Relaxed structures from a DFT study of interstitial F at the Lomer edge dislocation in Ge (Fd-3m)

They can include metastable forms and reference structures, such as a clean host or a free molecule. Learned potentials proposed many of the starting structures, and made any amorphous part.

The defect in the dipole's cell (FGe560, charge -3), relaxed in r2SCAN:
561
Lattice="19.962 -20.1924 -2.0262 19.9653 20.1924 1.9898 0 0 16.0607" pbc="T T T"
Ge 33.391 -0.526 -0.06
Ge 20.047 -18.037 -0.019
Ge 18.166 -16.554 -0.018
Ge 22.152 -16.593 -0.022
Ge 20.495 -12.272 -0.019
Ge 24.51 -12.277 -0.023
Ge 16.59 -12.208 -0.015
Ge 12.657 -12.086 -0.013
Ge 26.576 -10.852 -0.026
Ge 10.642 -10.762 -0.011
Ge 14.662 -10.763 -0.014
Ge 18.564 -10.792 -0.017
Ge 22.508 -10.827 -0.021
Ge 8.648 -6.768 -0.009
Ge 12.65 -6.766 -0.013
Ge 16.531 -6.603 -0.015
Ge 20.411 -6.497 -0.019
Ge 24.436 -6.462 -0.024
Ge 28.547 -6.327 -0.036
Ge 32.663 -6.307 -0.035
Ge 10.648 -5.471 -0.011
Ge 6.782 -5.261 -0.009
Ge 14.517 -5.259 -0.013
Ge 18.375 -5.059 -0.016
Ge 22.351 -5.038 -0.019
Ge 26.4 -4.96 -0.02
Ge 34.804 -4.924 0.013
Ge 30.594 -4.811 -0.035
Ge 9.407 -1.305 -0.01
Ge 11.902 -1.303 -0.012
Ge 5.636 -0.82 -0.005
Ge 15.672 -0.821 -0.015
Ge 19.694 -0.751 -0.019
Ge 1.602 -0.745 -0.001
Ge 23.724 -0.699 -0.019
Ge 37.491 -0.698 -0.024
Ge 27.845 -0.566 -0.015
Ge 19.678 -19.446 1.987
Ge 22.339 -15.158 1.986
Ge 18.356 -15.133 1.989
Ge 20.396 -13.7 1.988
Ge 24.432 -13.743 1.984
Ge 16.518 -13.581 1.992
Ge 10.646 -9.423 1.996
Ge 14.667 -9.421 1.993
Ge 18.568 -9.396 1.991
Ge 22.511 -9.375 1.987
Ge 26.576 -9.352 1.982
Ge 30.607 -9.336 1.978
Ge 8.63 -8.101 1.998
Ge 12.66 -8.099 1.995
Ge 16.594 -7.976 1.992
Ge 20.503 -7.923 1.99
Ge 24.512 -7.924 1.985
Ge 28.583 -7.831 1.98
Ge 10.652 -4.168 1.997
Ge 6.872 -3.897 1.998
Ge 14.435 -3.894 1.994
Ge 18.191 -3.642 1.991
Ge 22.16 -3.607 1.987
Ge 26.258 -3.493 1.983
Ge 34.784 -3.372 1.974
Ge 30.551 -3.312 1.978
Ge 8.878 -2.594 1.997
Ge 12.427 -2.596 1.996
Ge 5.187 -2.217 2.001
Ge 16.121 -2.216 1.992
Ge 20.066 -2.153 1.989
Ge 24.069 -2.115 1.988
Ge 37.093 -2.126 1.97
Ge 28.248 -2.004 1.981
Ge 32.646 -1.745 1.975
F 31.046 -0.523 1.974
Ge 8.281 1.972 2.001
Ge 13.026 1.972 1.994
Ge 4.108 2.112 2.006
Ge 17.184 2.114 1.987
Ge 21.193 2.154 1.986
Ge 25.149 2.213 1.983
Ge 36.055 2.22 1.973
Ge 28.842 2.587 1.979
Ge 32.378 2.591 1.978
Ge 10.653 3.243 1.997
Ge 6.306 3.494 2.002
Ge 14.994 3.504 1.992
Ge 19.094 3.61 1.989
Ge 23.074 3.64 1.984
Ge 26.836 3.892 1.981
Ge 34.374 3.905 1.977
Ge 30.608 4.17 1.978
Ge 8.626 7.824 1.999
Ge 12.668 7.829 1.994
Ge 16.74 7.926 1.99
Ge 20.753 7.926 1.985
Ge 24.66 7.982 1.983
Ge 28.592 8.107 1.98
Ge 10.646 9.337 1.997
Ge 14.676 9.353 1.994
Ge 18.743 9.376 1.988
Ge 22.686 9.402 1.984
Ge 26.586 9.428 1.982
Ge 24.732 13.59 1.982
Ge 20.847 13.706 1.988
Ge 16.803 13.754 1.994
Ge 22.889 15.137 1.986
Ge 18.903 15.164 1.994
Ge 34.804 -4.925 3.934
Ge 20.047 -18.037 3.994
Ge 22.153 -16.592 3.993
Ge 18.17 -16.547 3.999
Ge 20.495 -12.271 3.996
Ge 24.51 -12.277 3.992
Ge 16.59 -12.208 4
Ge 12.657 -12.084 4.002
Ge 26.576 -10.852 3.99
Ge 10.642 -10.762 4.004
Ge 14.663 -10.762 4.001
Ge 18.565 -10.792 3.999
Ge 22.509 -10.827 3.994
Ge 8.648 -6.767 4.005
Ge 12.65 -6.765 4.002
Ge 16.531 -6.602 4
Ge 20.411 -6.496 3.997
Ge 24.436 -6.462 3.993
Ge 28.547 -6.327 3.996
Ge 32.663 -6.308 3.987
Ge 10.648 -5.471 4.004
Ge 6.782 -5.26 4.006
Ge 14.517 -5.259 4.001
Ge 18.375 -5.059 3.998
Ge 22.351 -5.037 3.994
Ge 26.4 -4.96 3.987
Ge 30.593 -4.811 3.991
Ge 9.407 -1.306 4.005
Ge 11.902 -1.303 4.004
Ge 5.636 -0.821 4.009
Ge 15.672 -0.821 4
Ge 19.694 -0.751 3.996
Ge 1.602 -0.746 4.011
Ge 23.724 -0.699 3.994
Ge 37.491 -0.698 3.964
Ge 27.845 -0.566 3.977
Ge 33.391 -0.526 4.01
Ge 7.868 0.557 4.008
Ge 13.443 0.561 4.002
Ge 3.759 0.695 4.013
Ge 17.544 0.703 3.995
Ge 21.572 0.752 3.994
Ge 25.608 0.814 3.989
Ge 35.62 0.824 3.988
Ge 29.376 1.304 3.991
Ge 31.855 1.326 4.004
Ge 10.65 4.777 4.005
Ge 6.444 4.956 4.01
Ge 14.851 4.962 3.999
Ge 18.905 5.04 3.995
Ge 22.886 5.059 3.99
Ge 26.741 5.262 3.986
Ge 34.472 5.269 3.983
Ge 30.605 5.475 3.986
Ge 8.601 6.31 4.007
Ge 12.697 6.315 4.002
Ge 16.818 6.463 3.998
Ge 20.848 6.498 3.993
Ge 24.728 6.606 3.989
Ge 28.606 6.772 3.987
Ge 32.603 6.774 3.985
Ge 18.741 10.83 3.996
Ge 22.687 10.8 3.991
Ge 26.588 10.771 3.989
Ge 14.674 10.855 4.001
Ge 24.662 12.217 3.99
Ge 16.741 12.283 3.998
Ge 20.754 12.276 3.993
Ge 12.664 12.372 4.002
Ge 19.075 16.608 3.997
Ge 23.075 16.556 3.993
Ge 21.193 18.038 3.994
Ge 19.678 -19.444 6.002
Ge 22.339 -15.158 6.002
Ge 18.358 -15.129 6.006
Ge 20.398 -13.698 6.004
Ge 24.432 -13.743 5.999
Ge 16.522 -13.575 6.011
Ge 10.646 -9.422 6.011
Ge 14.667 -9.419 6.008
Ge 18.569 -9.394 6.005
Ge 22.511 -9.375 6.003
Ge 26.574 -9.356 6.001
Ge 30.607 -9.337 5.994
Ge 8.63 -8.1 6.013
Ge 12.661 -8.098 6.009
Ge 16.595 -7.975 6.007
Ge 20.504 -7.923 6.004
Ge 24.513 -7.925 6.001
Ge 28.58 -7.837 6
Ge 10.653 -4.168 6.012
Ge 6.872 -3.897 6.014
Ge 14.437 -3.894 6.009
Ge 18.195 -3.642 6.006
Ge 22.168 -3.608 6.001
Ge 26.269 -3.502 5.996
Ge 34.944 -3.505 5.976
Ge 30.606 -3.246 5.983
Ge 8.878 -2.595 6.012
Ge 12.428 -2.595 6.011
Ge 5.188 -2.218 6.016
Ge 16.123 -2.216 6.008
Ge 20.071 -2.152 6.004
Ge 24.078 -2.111 6.002
Ge 37.136 -2.108 5.978
Ge 28.237 -1.971 5.992
Ge 32.985 -1.967 5.991
Ge 8.281 1.972 6.016
Ge 13.026 1.972 6.009
Ge 4.108 2.112 6.02
Ge 17.183 2.113 6.002
Ge 21.191 2.154 6.001
Ge 25.146 2.216 5.993
Ge 36.061 2.228 5.99
Ge 28.826 2.6 5.987
Ge 32.38 2.625 5.996
Ge 10.653 3.243 6.013
Ge 6.306 3.494 6.017
Ge 14.993 3.504 6.007
Ge 19.093 3.611 6.004
Ge 23.07 3.641 5.998
Ge 26.824 3.904 5.998
Ge 34.385 3.918 5.999
Ge 30.595 4.183 6.001
Ge 8.626 7.824 6.015
Ge 12.667 7.829 6.01
Ge 16.74 7.926 6.005
Ge 20.753 7.926 6
Ge 24.66 7.981 5.996
Ge 28.592 8.107 5.994
Ge 10.646 9.338 6.012
Ge 14.676 9.353 6.008
Ge 18.743 9.377 6.002
Ge 22.687 9.402 5.998
Ge 26.586 9.428 5.996
Ge 24.731 13.591 5.997
Ge 20.847 13.707 6.001
Ge 16.803 13.754 6.003
Ge 22.889 15.137 5.999
Ge 18.903 15.164 5.998
Ge 20.046 -18.037 8.011
Ge 22.152 -16.593 8.008
Ge 18.169 -16.548 8.012
Ge 20.496 -12.27 8.012
Ge 24.509 -12.278 8.009
Ge 16.594 -12.201 8.015
Ge 12.657 -12.081 8.017
Ge 26.576 -10.854 8.007
Ge 10.641 -10.759 8.019
Ge 14.664 -10.76 8.016
Ge 18.568 -10.787 8.014
Ge 22.51 -10.826 8.01
Ge 8.649 -6.768 8.021
Ge 12.651 -6.766 8.017
Ge 16.532 -6.602 8.016
Ge 20.413 -6.497 8.012
Ge 24.44 -6.461 8.007
Ge 28.56 -6.314 8.002
Ge 32.655 -6.308 7.997
Ge 10.649 -5.471 8.019
Ge 6.782 -5.261 8.021
Ge 14.518 -5.259 8.017
Ge 18.377 -5.059 8.014
Ge 22.354 -5.037 8.01
Ge 26.407 -4.959 8.005
Ge 34.811 -4.952 7.993
Ge 30.607 -4.774 7.996
Ge 9.407 -1.306 8.02
Ge 11.902 -1.303 8.019
Ge 5.635 -0.821 8.024
Ge 15.672 -0.822 8.015
Ge 19.693 -0.752 8.011
Ge 1.6 -0.746 8.026
Ge 23.72 -0.7 8.009
Ge 37.487 -0.693 7.989
Ge 27.826 -0.556 8.001
Ge 33.38 -0.55 7.997
Ge 7.867 0.557 8.023
Ge 13.442 0.561 8.017
Ge 3.758 0.695 8.028
Ge 17.544 0.703 8.01
Ge 21.569 0.753 8.009
Ge 25.594 0.824 8.005
Ge 35.613 0.827 7.995
Ge 29.357 1.317 7.999
Ge 31.853 1.325 7.996
Ge 10.65 4.777 8.02
Ge 6.443 4.956 8.025
Ge 14.85 4.962 8.014
Ge 18.904 5.04 8.01
Ge 22.884 5.06 8.005
Ge 26.737 5.268 8.005
Ge 34.475 5.277 8.004
Ge 30.6 5.487 8.004
Ge 8.601 6.309 8.023
Ge 12.697 6.315 8.017
Ge 16.818 6.463 8.013
Ge 20.847 6.498 8.008
Ge 24.723 6.61 8.006
Ge 28.6 6.781 8.006
Ge 32.603 6.778 8.001
Ge 18.742 10.829 8.01
Ge 22.687 10.8 8.005
Ge 26.587 10.772 8.003
Ge 14.677 10.851 8.018
Ge 24.661 12.218 8.004
Ge 16.741 12.282 8.008
Ge 20.754 12.277 8.007
Ge 12.667 12.368 8.016
Ge 19.09 16.595 8.009
Ge 23.077 16.554 8.007
Ge 21.198 18.039 8.008
Ge 19.678 -19.443 10.019
Ge 22.338 -15.16 10.017
Ge 18.358 -15.129 10.02
Ge 20.398 -13.699 10.018
Ge 24.431 -13.745 10.014
Ge 16.522 -13.575 10.02
Ge 10.646 -9.422 10.028
Ge 14.668 -9.419 10.024
Ge 18.57 -9.394 10.023
Ge 22.513 -9.374 10.018
Ge 26.579 -9.35 10.012
Ge 30.608 -9.336 10.009
Ge 8.63 -8.1 10.029
Ge 12.661 -8.098 10.025
Ge 16.595 -7.975 10.023
Ge 20.505 -7.922 10.021
Ge 24.514 -7.924 10.016
Ge 28.588 -7.826 10.011
Ge 10.653 -4.168 10.027
Ge 6.872 -3.898 10.029
Ge 14.437 -3.894 10.025
Ge 18.195 -3.643 10.021
Ge 22.168 -3.608 10.017
Ge 26.269 -3.501 10.014
Ge 34.941 -3.492 10.004
Ge 30.604 -3.242 10.008
Ge 8.878 -2.595 10.028
Ge 12.428 -2.595 10.026
Ge 5.188 -2.218 10.032
Ge 16.123 -2.216 10.023
Ge 20.071 -2.152 10.019
Ge 24.077 -2.11 10.018
Ge 37.139 -2.107 10
Ge 28.236 -1.967 10.012
Ge 32.971 -1.962 10.005
Ge 8.28 1.972 10.031
Ge 13.026 1.972 10.025
Ge 4.107 2.112 10.036
Ge 17.183 2.113 10.017
Ge 21.19 2.154 10.017
Ge 25.141 2.218 10.013
Ge 36.059 2.224 10.003
Ge 28.83 2.602 10.009
Ge 32.375 2.604 10.008
Ge 10.653 3.242 10.028
Ge 6.306 3.494 10.032
Ge 14.993 3.504 10.022
Ge 19.092 3.611 10.019
Ge 23.068 3.644 10.015
Ge 26.823 3.903 10.011
Ge 34.38 3.909 10.007
Ge 30.601 4.18 10.009
Ge 8.626 7.823 10.03
Ge 12.668 7.828 10.025
Ge 16.741 7.925 10.021
Ge 20.753 7.925 10.016
Ge 24.657 7.985 10.013
Ge 28.588 8.116 10.011
Ge 10.647 9.337 10.027
Ge 14.677 9.35 10.024
Ge 18.744 9.375 10.017
Ge 22.684 9.404 10.014
Ge 26.581 9.434 10.012
Ge 24.733 13.59 10.013
Ge 16.818 13.742 10.021
Ge 20.851 13.703 10.017
Ge 22.891 15.136 10.015
Ge 18.909 15.161 10.017
Ge 20.046 -18.037 12.028
Ge 22.152 -16.593 12.024
Ge 18.17 -16.548 12.026
Ge 20.495 -12.272 12.027
Ge 24.509 -12.279 12.021
Ge 16.59 -12.209 12.031
Ge 12.657 -12.085 12.033
Ge 26.575 -10.854 12.018
Ge 10.642 -10.762 12.035
Ge 14.663 -10.763 12.031
Ge 18.564 -10.792 12.029
Ge 22.508 -10.827 12.025
Ge 8.649 -6.767 12.037
Ge 12.65 -6.765 12.033
Ge 16.532 -6.602 12.031
Ge 20.413 -6.496 12.028
Ge 24.44 -6.461 12.023
Ge 28.56 -6.314 12.019
Ge 32.655 -6.308 12.015
Ge 10.649 -5.471 12.035
Ge 6.782 -5.26 12.037
Ge 14.518 -5.259 12.032
Ge 18.377 -5.059 12.03
Ge 22.354 -5.037 12.026
Ge 26.407 -4.959 12.022
Ge 34.811 -4.952 12.015
Ge 30.607 -4.774 12.02
Ge 9.407 -1.306 12.035
Ge 11.902 -1.303 12.034
Ge 5.635 -0.821 12.04
Ge 15.672 -0.822 12.03
Ge 19.693 -0.752 12.027
Ge 1.6 -0.746 12.044
Ge 23.72 -0.7 12.026
Ge 37.487 -0.693 12.012
Ge 27.826 -0.556 12.022
Ge 33.38 -0.55 12.013
Ge 7.867 0.557 12.038
Ge 13.443 0.561 12.033
Ge 3.758 0.695 12.043
Ge 17.544 0.703 12.026
Ge 21.569 0.753 12.025
Ge 25.594 0.824 12.023
Ge 35.613 0.828 12.011
Ge 29.357 1.317 12.02
Ge 31.853 1.325 12.02
Ge 10.65 4.776 12.035
Ge 6.443 4.955 12.04
Ge 14.851 4.961 12.029
Ge 18.905 5.04 12.026
Ge 22.884 5.06 12.023
Ge 26.737 5.268 12.018
Ge 34.475 5.277 12.009
Ge 30.6 5.487 12.013
Ge 8.601 6.308 12.038
Ge 12.697 6.314 12.033
Ge 16.818 6.462 12.029
Ge 20.847 6.498 12.024
Ge 24.723 6.61 12.019
Ge 28.6 6.781 12.015
Ge 32.603 6.778 12.013
Ge 18.745 10.826 12.026
Ge 22.688 10.799 12.023
Ge 26.588 10.772 12.022
Ge 14.676 10.852 12.031
Ge 24.662 12.218 12.021
Ge 16.744 12.277 12.029
Ge 20.756 12.275 12.024
Ge 12.666 12.371 12.033
Ge 19.092 16.594 12.027
Ge 23.078 16.554 12.023
Ge 21.198 18.04 12.025
Ge 19.678 -19.446 14.034
Ge 22.339 -15.159 14.032
Ge 18.356 -15.133 14.037
Ge 20.396 -13.7 14.034
Ge 24.432 -13.743 14.029
Ge 16.518 -13.581 14.039
Ge 10.646 -9.423 14.042
Ge 14.667 -9.421 14.039
Ge 18.568 -9.396 14.037
Ge 22.511 -9.375 14.032
Ge 26.574 -9.356 14.024
Ge 30.606 -9.337 14.023
Ge 8.63 -8.101 14.044
Ge 12.66 -8.099 14.04
Ge 16.594 -7.976 14.038
Ge 20.503 -7.924 14.035
Ge 24.512 -7.925 14.03
Ge 28.58 -7.836 14.022
Ge 10.653 -4.168 14.043
Ge 6.872 -3.897 14.044
Ge 14.436 -3.894 14.04
Ge 18.195 -3.642 14.037
Ge 22.168 -3.608 14.033
Ge 26.269 -3.502 14.031
Ge 34.945 -3.505 14.032
Ge 30.607 -3.246 14.033
Ge 8.878 -2.594 14.043
Ge 12.428 -2.595 14.041
Ge 5.188 -2.217 14.048
Ge 16.123 -2.216 14.038
Ge 20.071 -2.152 14.035
Ge 24.078 -2.111 14.035
Ge 37.136 -2.107 14.022
Ge 28.238 -1.971 14.03
Ge 32.985 -1.967 14.019
Ge 8.281 1.972 14.046
Ge 13.026 1.972 14.04
Ge 17.183 2.113 14.033
Ge 21.191 2.154 14.033
Ge 25.146 2.216 14.033
Ge 36.061 2.228 14.018
Ge 28.826 2.6 14.032
Ge 32.379 2.626 14.02
Ge 10.653 3.242 14.043
Ge 6.306 3.494 14.048
Ge 14.993 3.504 14.037
Ge 19.093 3.61 14.034
Ge 23.07 3.641 14.031
Ge 26.824 3.904 14.023
Ge 34.384 3.918 14.014
Ge 30.595 4.183 14.016
Ge 8.626 7.823 14.044
Ge 12.668 7.828 14.04
Ge 16.741 7.925 14.035
Ge 20.754 7.925 14.031
Ge 24.66 7.981 14.03
Ge 28.592 8.106 14.027
Ge 10.647 9.337 14.042
Ge 14.677 9.35 14.039
Ge 18.744 9.375 14.035
Ge 22.687 9.402 14.031
Ge 26.586 9.428 14.028
Ge 24.733 13.591 14.029
Ge 16.818 13.742 14.037
Ge 20.851 13.703 14.033
Ge 22.891 15.137 14.031
Ge 18.909 15.162 14.036
Ge 4.108 2.112 14.052
Ge 13.443 0.561 16.048
Ge 17.544 0.703 16.041
Ge 21.572 0.752 16.04
Ge 25.609 0.814 16.038
Ge 35.62 0.823 16.018
Ge 29.378 1.304 16.027
Ge 31.856 1.327 16.012
Ge 14.851 4.962 16.044
Ge 18.905 5.04 16.041
Ge 22.886 5.059 16.038
Ge 26.741 5.262 16.036
Ge 34.471 5.268 16.03
Ge 30.605 5.475 16.031
Ge 12.697 6.315 16.048
Ge 16.818 6.463 16.044
Ge 20.848 6.498 16.04
Ge 24.728 6.606 16.037
Ge 28.605 6.772 16.034
Ge 32.603 6.774 16.029
Ge 18.742 10.829 16.042
Ge 22.687 10.799 16.038
Ge 26.588 10.771 16.035
Ge 14.676 10.851 16.045
Ge 24.663 12.217 16.036
Ge 16.741 12.282 16.049
Ge 20.755 12.276 16.041
Ge 12.667 12.368 16.05
Ge 19.09 16.595 16.045
Ge 23.077 16.555 16.039
Ge 21.197 18.04 16.042
Ge 7.868 0.557 16.053
Ge 3.759 0.695 16.059
Ge 10.65 4.777 16.05
Ge 6.443 4.956 16.056
Ge 8.601 6.309 16.053
